tetragonal SrTiO3 [I4/mcm], Ag on Ti's site, charge -2, spin 1/2, about Ci symmetry, nucleus: Ag with 6 O at 2.07 to 2.24 Å, part of the defect and with the most spin; HSE06 (remark: transition-metal guests' couplings missed their lab check; some of the distortion may be the host's own; the orbital term is left out, and may be large); principal ¹⁰⁷Ag hyperfine value (smallest in size) 21.1 MHz; principal ¹⁰⁷Ag hyperfine value (middle in size) 93.5 MHz; principal ¹⁰⁷Ag hyperfine value (largest in size) 155 MHz; core-polarization part of the isotropic ¹⁰⁷Ag hyperfine coupling 22.4 MHz
N2H4 adsorbed on Ru(0001) precovered with 1.3 chd per nm², 1.59 nm² cell, chd: 1,3-cyclohexadiene; RPBE//rev-vdW-DF2 (remark: the same calculation in rev-vdW-DF2 missed its lab check on clean surfaces; the search may have missed a lower arrangement of the layer; the clean surface's cell may differ in width); change in adsorption energy from the clean surface (positive if weaker) 0.34 eV
gaseous AsH2(NCO), name: (isocyanato)arsine; G0W0@ωB97X-D3(BJ)//ωB97X-D3(BJ); binding energy of occupied level 1 (counted from the highest, with levels of like energy grouped) 10.2 eV; binding energy of occupied level 2 (counted from the highest, with levels of like energy grouped) 11.0 eV; binding energy of occupied level 3 (counted from the highest, with levels of like energy grouped) 12.6 eV; binding energy of occupied level 4 (counted from the highest, with levels of like energy grouped) 13.9 eV; binding energy of occupied level 5 (counted from the highest, with levels of like energy grouped) 15.6 eV; binding energy of occupied level 6 (counted from the highest, with levels of like energy grouped) 16.1 eV
H migration toward the surface in the Si-terminated hexagonal MoSi2(10-11) slab, the weakest-bound atom of a 9.8 H atoms/nm² adlayer (7 per cell), others kept on the surface, from its most stable site 2.15–4.3 Å deep to its most stable site within 2.15 Å below the surface, tunnelling neglected; r²SCAN+rVV10 + harmonic transition-state theory on rescaled rev-vdW-DF2 geometries and vibrations (remark: not checked against measurements); log10 of the rate constant in s⁻¹ (200 °C) 8.8; log10 of the rate constant in s⁻¹ (300 °C) 9.6; log10 of the rate constant in s⁻¹ (400 °C) 10.2
amorphous oxide with a metal composition of In:Ga:Zn = 1:1:4, Zn atom (bonded to 4 O at 1.91 to 2.08 Å), defect-free quenched configuration #6; r2SCAN (remark: such values missed their lab check; a learned potential made the glass); quadrupole coupling C_Q of ⁶⁷Zn 22.3 MHz; field-gradient asymmetry η 0.31
amorphous oxide with a metal composition of In:Ga:Zn = 1:3:6, O atom (bonded to 1 In and 3 Zn at 1.93 to 2.12 Å), defect-free quenched configuration #7; HSE06 on r²SCAN geometries (remark: such values missed their lab check; a learned potential made the glass); quadrupole coupling C_Q of ¹⁷O 0.95 MHz
wurtzite gallium nitride, calcium incorporated on the gallium sublattice complexed with calcium incorporated on the gallium sublattice, charge -1, spin 1/2, about Cs symmetry, nucleus: Ga with 4 N at 1.94 to 1.95 Å, 4.49 Å from the atom with the most spin, mean of 2 alike; HSE06; quadrupole coupling eQVzz/h of ⁶⁹Ga -3.09 MHz; field-gradient asymmetry η 0.65; net spin on the atom (in its Voronoi cell) 0.000 electrons
N2H4(ads) → NH2NH(ads) + H(ads) on Ir(111) at a CO precoverage of 7.8 nm⁻², 1.03 nm² surface supercell; harmonic transition-state theory on rev-vdW-DF2 (remark: this method missed its lab check on clean surfaces' barriers; the layer rearranges into a higher form than its reference, and a lower one may exist); log10 of the forward rate constant in s⁻¹ (200 °C) 5.7; log10 of the forward rate constant in s⁻¹ (300 °C) 7.0; log10 of the forward rate constant in s⁻¹ (400 °C) 7.9; log10 of the backward rate constant in s⁻¹ (300 °C, per site at unit coverages) 5.7